Simulation summary

We ran DFT-r2SCAN on RhCu₃ (P6₃/mmc) and found that its calculated density is 10.00 g/cm³, its nearest-neighbor distance averaged over all atoms is 2.562 Å, its cell parameter a is 5.180 Å, its lattice parameter c is 4.193 Å and its mean bond length between the Rh site and its 12 nearest neighbours is 2.589 Å.